Simulation summary

At the harmonic transition-state theory on r2SCAN+rVV10//rev-vdW-DF2 level, the decomposition of surface-bound HCOOH to surface-bound CHOH and O on Mo(110) with 5.3 coadsorbed Cl atoms per nm² (slab cell with a surface area of 1.12 nm²) (remark: the same calculation in rev-vdW-DF2 missed its lab check on clean surfaces' barriers; the barrier may be too high, as the path starts above the reactants' lowest state; the layer rearranges into a higher form than its reference, and a lower one may exist; any barrier to entering the layer is left out) shows a log10 of the reaction probability per collision from the gas (300 °C, if the layer doesn't block it) of 0.0.